First-principles data

* wurtsalt ZnZrN₂ (space group P3m1): r2SCAN maximum longitudinal piezoelectric modulus e 2.28 C/m2, maximum longitudinal piezoelectric strain constant 11.9 pC/N, highest shear-mode piezoelectric charge coefficient 23.3 pC/N, absolute value of the hydrostatic piezoelectric charge coefficient 0.7 pC/N, longitudinal g_max 30.0 mV m/N, maximum piezoelectric coupling k² for the thickness mode 3.7 %
* YCu3Co4O12 (space group Im-3): r2SCAN+U Y phonon band center 173 cm⁻¹, Cu phonon band center 288 cm⁻¹, Co phonon band center 335 cm⁻¹, O phonon band center 509 cm⁻¹
* orthorhombic LaMg₂VN₄ (space group Pmn2₁), T/K = 300: r2SCAN frequency below which phonons contribute 50% of κL in 100 nm grains 73 cm⁻¹, frequency below which phonons contribute 90% of κL in 100 nm grains 281 cm⁻¹
* B27-TiB: r2SCAN average linear thermal expansion coefficient at 100 K 1.5 10⁻⁶/K, average linear thermal expansion coefficient at 200 K 4.4 10⁻⁶/K, average linear thermal expansion coefficient at room temperature 6.0 10⁻⁶/K, average linear thermal expansion coefficient at 400 K 6.9 10⁻⁶/K, average linear thermal expansion coefficient at 500 K 7.4 10⁻⁶/K, average linear thermal expansion coefficient at 700 K 7.9 10⁻⁶/K [experiment: linear thermal expansion coefficient 8.6 10⁻⁶/K]
* Ca2GaGeP (space group P21/m), holes: HSE06+SOC absolute Seebeck coefficient S(T = 600 K) at doping level N = 1e+18 cm⁻³ 178 μV/K, absolute Seebeck coefficient S(T = 600 K) at doping level N = 1e+19 cm⁻³ 244 μV/K, absolute Seebeck coefficient S(T = 600 K) at doping level N = 1e+20 cm⁻³ 103 μV/K
* Ti8ON4 (space group P-4m2): r2SCAN Ti phonon band center 252 cm⁻¹, O phonon band center 449 cm⁻¹, N phonon band center 543 cm⁻¹
* Sr3CaO4 (space group Cmmm): HSE06 high-frequency dielectric constant ε∞ 3.37, RI 1.84, birefringence Δn 0.000, electronic zero-frequency reflectivity R(0) 0.087, electronic polarizability volume 13.8 Å³ per formula unit
* SbTe (space group P-3m1), Sb 3d core level, reference: antimony, in space group 166: r2SCAN binding energy relative to the Fermi level 528.66 eV, XPS chemical shift 0.46 eV, core-level binding energy shift due to initial-state effects 0.30 eV, screening correction to the initial-state core-level shift 0.16 eV
* orthorhombic BaMgSe₂ (space group Pnma): r2SCAN+rVV10 RMS atomic displacement (Ba, a axis, 298 K) 0.107 Å, square root of the b-axis mean-square displacement of Ba at 298 K 0.094 Å, root-mean-square displacement of barium along the c axis at 298 K 0.109 Å, RMS atomic displacement (Mg, a axis, 298 K) 0.135 Å, square root of the b-axis mean-square displacement of Mg at 298 K 0.106 Å, root-mean-square displacement of magnesium along the c axis at 298 K 0.124 Å
* LiErO2 (space group P21/c): r2SCAN specific heat at constant volume at 298 K 0.382 J g⁻¹ K⁻¹
* Tl2AlF5 (space group Cmcm), electrons: HSE06+SOC absolute Seebeck coefficient S(T = 600 K) at doping level N = 1e+18 cm⁻³ -591 μV/K, absolute Seebeck coefficient S(T = 600 K) at doping level N = 1e+19 cm⁻³ -394 μV/K, absolute Seebeck coefficient S(T = 600 K) at doping level N = 1e+20 cm⁻³ -206 μV/K, absolute Seebeck coefficient S(T = 600 K) at doping level N = 1e+21 cm⁻³ -65 μV/K
* YAlTeO6 (space group P-31c), electrons: HSE06+SOC absolute Seebeck coefficient S(T = 600 K) at doping level N = 1e+18 cm⁻³ -521 μV/K, absolute Seebeck coefficient S(T = 600 K) at doping level N = 1e+19 cm⁻³ -326 μV/K, absolute Seebeck coefficient S(T = 600 K) at doping level N = 1e+20 cm⁻³ -160 μV/K, absolute Seebeck coefficient S(T = 600 K) at doping level N = 1e+21 cm⁻³ -91 μV/K
* orthorhombic ordered BaTe₀.₂Se₀.₈ (space group Immm): r2SCAN+SOC σa/τ (undoped, 900 K) 4e-05 ×10¹⁸ per Ω m s, undoped electrical conductivity over relaxation time along the b axis at 900 K 5.1e-05 ×10¹⁸ per Ω m s, undoped electrical conductivity over relaxation time along the c axis at 900 K 2.9e-05 ×10¹⁸ per Ω m s
* orthorhombic Sr₄CoTaO₈ (space group Cmmm): r2SCAN+U highest lattice vibrational frequency 867 cm⁻¹, DOS-weighted average phonon frequency ωav 315 cm⁻¹, Debye temperature θD from the average phonon frequency 604 K, widest phononic band gap 35 cm⁻¹, ZPVE 58.5 meV per atom, specific heat at constant volume at 298 K 0.392 J g⁻¹ K⁻¹
* Al4SbAs3 (space group P-43m): r2SCAN+rVV10 and r2SCAN frequency ω of the strongest infrared-active mode 347 cm⁻¹, highest infrared intensity among the vibrational modes 2408 km/mol, infrared intensity sum 2566 km/mol, wavenumber of the highest-lying longitudinal polar phonon 381 cm⁻¹
* trigonal BaPdWO₆ (space group P312): r2SCAN (remark: without LO-TO splitting) highest optical phonon frequency at Γ 769 cm⁻¹